Calculated properties

Q: What does PBEsol give for GeSi₄C in Cm?
A: The density of electronic states g(E) within roughly 0.2 eV on either side of the Fermi level is 0.082 states/eV per atom, the isotropic shear modulus μ (Hill approximation) is 72.60 GPa, the polycrystalline Young's modulus (Hill) is 179.0 GPa, the Poisson's ratio from the Hill-averaged bulk and shear moduli is 0.233, the theoretical Vickers hardness (Hv, empirical model) is 10.96 GPa and the polycrystalline longitudinal elastic wave velocity vl is 7.974 km/s.

Q: What does HSE06 give for Sr₂PtAl in R3m?
A: The density of electronic states g(E) within roughly 0.2 eV on either side of the Fermi level is 0.665 states/eV per atom and the mean Fermi velocity ⟨vF⟩ is 5.310 10⁵ m/s.

Task: estimate the r²SCAN+SOC result for Ga2GeS in R-3m (on the lattice of Sc2GeS).
Answer: density of electronic states g(E) within roughly 0.2 eV on either side of the Fermi level 0.438 states/eV per atom and mean Fermi velocity ⟨vF⟩ 7.865 10⁵ m/s

Q: What does LDA give for hafnium(IV) telluride in P-3m1 (at 1 GPa)?
A: The density of electronic states g(E) within roughly 0.2 eV on either side of the Fermi level is 0.319 states/eV per atom and the mean Fermi velocity ⟨vF⟩ is 5.875 10⁵ m/s.